When a neutral Pt monovacancy (site 1 of 2) in TaPt3Se8 [P-3m1] (36-atom cell, μi = μi(pure element)) is calculated with HSE06+D3(BJ) (remark: doubtful: it includes the strain energy of another functional's geometry), the defect formation enthalpy ΔHf is 4.77 eV.
When a neutral Ti-on-Ta antisite defect in TiTaCo4Pt2 [Pmm2] (32-atom cell, μi = μi(pure element)) is calculated with r2SCAN (remark: doubtful), the defect formation enthalpy ΔHf is -0.81 eV.
When a neutral Cd vacancy (site 2 of 4) in Cd4S3Te [Pm] (32-atom cell, from the pure elements) is calculated with AM05 (remark: doubtful: it includes the strain energy of another functional's geometry), the defect formation enthalpy ΔHf is 3.45 eV.
We ran r2SCAN+D3(BJ) on a neutral interstitial Cu atom in Cs2SnCl4Br2 [I4/mmm] (36-atom cell, μi = μi(pure element)) (remark: doubtful: it includes the strain energy of another functional's geometry) and found that its defect formation enthalpy ΔHf is 1.47 eV.
When a neutral Sr vacancy (site 1 of 2) in Sr3ScIn12 [P4/mmm] (32-atom cell, from the pure elements) is calculated with PBEsol, the defect formation enthalpy ΔHf is 2.02 eV.
When a neutral Mo vacancy in Mo2CrPtN [P4/mmm] (30-atom cell, from the pure elements) is calculated with r2SCAN (remark: doubtful), the defect formation enthalpy ΔHf is 0.88 eV.
When a neutral Hf monovacancy (8-fold site) in Hf2NiSi2 [C2/m] (30-atom cell, μi = μi(pure element)) is calculated with PBEsol, the defect formation enthalpy ΔHf is 4.09 eV.
When a neutral Sc-on-In antisite defect in ScIrCoIn [F-43m] (32-atom cell, μi = μi(pure element)) is calculated with HSE06 (remark: doubtful: it includes the strain energy of another functional's geometry), the defect formation enthalpy ΔHf is -1.00 eV.
When neutral interstitial O in K4Ta3NbO12 [Im-3m] (40-atom cell, μi = μi(pure element)) is calculated with LDA (remark: doubtful: it includes the strain energy of another functional's geometry), the defect formation enthalpy ΔHf is 1.18 eV.
We ran r2SCAN+rVV10+SOC on a neutral interstitial H atom in Ca2Pd3Au [R-3m] (24-atom cell, μi = μi(pure element)) (remark: doubtful: it includes the strain energy of another functional's geometry) and found that its defect formation enthalpy ΔHf is 0.02 eV.
We ran rev-vdW-DF2 on a neutral Al vacancy (next to 5 Ag and 7 Al) in Ag3Al5 [P2/m] (32-atom cell, Ag-rich) (remark: doubtful: it includes the strain energy of another functional's geometry) and found that its defect formation enthalpy ΔHf is 0.73 eV.
When a neutral Sc vacancy (13-fold site) in Sc3Co2Ga [P4/mmm] (24-atom cell, from the pure elements) is calculated with rev-vdW-DF2 (remark: doubtful: it includes the strain energy of another functional's geometry), the defect formation enthalpy ΔHf is 2.46 eV.
When neutral interstitial Ag in LaAg8Zn4 [C2/m] (26-atom cell, μi = μi(pure element)) is calculated with r2SCAN+D3(BJ)+SOC (remark: doubtful: it includes the strain energy of another functional's geometry), the defect formation enthalpy ΔHf is 1.64 eV.
We ran r2SCAN+SOC on a neutral Cu monovacancy in LaNi3Cu2 [P6/mmm] (36-atom cell, μi = μi(pure element)) (remark: doubtful: it includes the strain energy of another functional's geometry) and found that its defect formation enthalpy ΔHf is 0.81 eV.
When a neutral O interstitial in MgCu5Ga2 [P4/mmm] (32-atom cell, from the pure elements) is calculated with PBEsol, the defect formation enthalpy ΔHf is -1.87 eV.
When a neutral Al monovacancy (site 1 of 3) in In2GaAl3P6 [Pm] (24-atom cell, μi = μi(pure element)) is calculated with HSE06 (remark: doubtful: it includes the strain energy of another functional's geometry), the defect formation enthalpy ΔHf is 5.64 eV.
We ran PBEsol on a neutral interstitial H atom in ordered Hf4.5Ti0.5In [P4/mmm] (24-atom cell, μi = μi(pure element)) and found that its defect formation enthalpy ΔHf is -0.76 eV.
We ran PBEsol on a neutral Zr-on-Au antisite defect in Zr4AuGa [P4/mcc] (24-atom cell, μi = μi(pure element)) and found that its defect formation enthalpy ΔHf is 1.56 eV.
We ran HSE06 on a neutral Ge monovacancy (site 1 of 4) in Sn3Ge4Se2Te5 [Cm] (42-atom cell, μi = μi(pure element)) (remark: doubtful: it includes the strain energy of another functional's geometry) and found that its defect formation enthalpy ΔHf is 0.35 eV.
When a neutral Te monovacancy (site 2 of 5) in a sheet of HfTe5 (30-atom host supercell, Hf-rich regime) is calculated with r2SCAN, the defect formation enthalpy ΔHf is -0.24 eV.
When a neutral Se monovacancy (site 3 of 3) in Ge6TeSe5 [Cm] (36-atom cell, μi = μi(pure element)) is calculated with LDA (remark: doubtful: it relaxed to a cell whose proportions differ from the given one's by over 8%), the defect formation enthalpy ΔHf is 2.61 eV.
When a neutral Se vacancy (site 2 of 3) in Sn2Pt2S5Se3 [Pm] (24-atom cell, from the pure elements) is calculated with HSE06+D3(BJ) (remark: doubtful: it includes the strain energy of another functional's geometry), the defect formation enthalpy ΔHf is 2.62 eV.
We ran PBEsol on neutral interstitial Pd in YPd2Si [P6_3/mmc] (32-atom cell, μi = μi(pure element)) and found that its defect formation enthalpy ΔHf is -0.33 eV.
When a neutral O monovacancy (next to 1 Ru) in LiBa3Ru2O9 [P-3m1] (30-atom cell, μi = μi(pure element)) is calculated with r2SCAN, the defect formation enthalpy ΔHf is 2.76 eV.